| compound | symmetry | system | method | remark | result | experimental value |
|---|---|---|---|---|---|---|
| LiF | I4/mmm | Hg(Li), under +0.5% of biaxial strain in the (001) plane, 1 in 16 | HSE06@PBE | - | calculated widest gap near the Fermi level 4.046 eV; calculated gap between filled and empty levels 1.220 eV; net spin moment of the cell 1 μB; largest spin moment on one atom 0.364 μB | undoped LiF (Fm-3m): band gap = 14.0 eV |
| rutile TiO₂ | P4₂/mnm | P(O), 1 in 16 | GGA-PBEsol | - | net spin moment of the cell 1 μB; largest spin moment on one atom 0.329 μB | - |
| anti-CdI2-type Ag₂F (112̄0) | - | 5.9 Å film | PET-MAD-S 1.6 (machine-learned potential) | - | surface energy 0.78 J/m² | - |
| K4ZnP2 | R-3m | (11-20) surface, 11.3 Å film | HSE | - | electron affinity 1.88 eV | - |
| 3C-AlN | - | C(N), 1 in 27 | r²SCAN | - | net spin moment of the cell 1 μB; largest spin moment on one atom 0.358 μB | - |
| trigonal Bi₂Pt | P31m | Vac(Bi)[0] (site 1 of 3), 27-atom cell | r²SCAN | - | density of states within about 0.4 eV of the Fermi level 0.401 states/eV per atom | - |
| Pd₂MoNbSi₂ | Pmn2₁ | - | GGA-PBE | - | formation energy -0.53 eV per atom | - |
| InGaP2 | Pmn21 | (100) surface, 4.0 Å film | PBEsol+D3(BJ) | doubtful: it includes the strain energy of another functional's geometry | surface energy 0.78 J/m² | - |
| HfO2 | P42/nmc | (101) surface, 11.7 Å film | rSCAN | - | ionization energy 7.17 eV | - |
| Li2O | Fm-3m | (111) surface, 16.0 Å film | r²SCAN | - | electron affinity 0.71 eV | - |
| Sn₃ZrS₈ | P2/m | isolated sheet, 1 layer | LDA | - | electron affinity 6.16 eV | - |
| InTaS₂ (112̄0) | P6̄m2 | 9.8 Å film | GGA-PBE | - | calculated band gap 0.00 eV | - |
| PbCdSSe | R3m | - | GGA-PBEsol | - | lattice constant a 4.067 Å; lattice constant c 19.89 Å | - |
| monoclinic Ag₂Te (001) | - | 11.4 Å film | PBE+D4 | - | calculated band gap 0.00 eV | Ag2Te (P21/c): band gap = 0.03 eV (p-type sample, from transport analysis assuming acoustic phonon scattering (r = 0)) |
| calcite-type FeBO₃ | - | - | GGA-PBEsol | not the ground state; doubtful: two programs disagree under PBEsol | density of states within about 0.4 eV of the Fermi level 0.446 states/eV per atom | - |
| Cd₃Sc (0001) | P6₃/mmc | 9.6 Å film | WC | doubtful | density of states within about 0.2 eV of the Fermi level 0.697 states/eV per atom | - |